formula & symmetry & case & functional & remark & result \\
\hline
Ta2CS2 & - & vanadium substituting for tantalum in a sheet, on 1 of 14 sublattice sites & r2SCAN & - & length of lattice vector a 3.273 Å; thickness between the outermost atoms 5.591 Å; avg. dopant–NN distance (6 neighbors) 2.305 Å; relative change in area per atom -0.777 % \\
La8P3NTe4 & R-3m & neutral lanthanum self-interstitial (La_{i}), 32-atom supercell & HSE06 & - & N(E) within ~0.4 eV of EF 0.314 states/eV per atom \\
NiAl7 & Fm-3m & neutral Ni vacancy, 64-atom cell & r2SCAN & doubtful & N(E) within ~0.4 eV of EF 0.428 states/eV per atom \\
Bi2Cs3Cl9 & P321 & (10-11)-oriented surface, film 10.8 angstroms in thickness & r2SCAN & doubtful: it includes the strain energy of another functional's geometry & surface energy 0.12 J/m² \\
MnFe5Co6 & C2/m & Cu substituting for Co (next to 6 Fe and 2 Mn), 1 in 12 & PBEsol & - & length of lattice vector a 6.877 Å; cell length b 11.93 Å; c-axis lattice parameter 3.974 Å; avg. dopant–NN distance (8 neighbors) 2.448 Å; relative variation of the volume per atom 0.323 % \\
Zn4HgMgTe6 & Cm & - & r²SCAN+D3(BJ) & - & formation energy -0.54 eV/atom \\
Sc2In4TeS7 & Pm & - & LDA & - & calculated band-gap energy 0.00 eV \\
Co2RhFe & I-4m2 & (100)-oriented surface, film 7.2 angstroms in thickness & HSE06 & - & E_vac − EF 4.33 eV \\
Bi2Sr2O2S3 & C2/m & (010)-oriented surface, film 7.9 angstroms in thickness & PBEsol & - & surface energy 0.61 J/m² \\
HgAg2SI2 & Cmc21 & (100)-oriented surface, film 20.3 angstroms in thickness & HSE06 & - & mean nearest-neighbor separation 2.590 Å; z_max − z_min of the slab's atomic positions 18.63 Å; shortest interatomic contact 2.367 Å \\
AlPtIr2Mo12 & Pmm2 & neutral iridium antisite on the molybdenum site (Ir_{Mo}) (next to 3 Ir, 10 Mo and 1 Pt), 32-atom supercell & r2SCAN & - & mean outward NN displacement Δr around the defect -0.015 Å; largest displacement of a host atom 0.081 Å \\
TaTiO4 & P2/c & (001)-oriented surface, film 5.0 angstroms in thickness & r2SCAN & - & conduction band minimum below the vacuum level 4.07 eV \\